Simulation summary

compound & symmetry & functional & refractive index anisotropy (Δn) & refractive index n \\
\hline
LaNb3O6 & P6322 & r2SCANh, of the electrons alone, at long wavelengths & 1.029 & 2.821 \\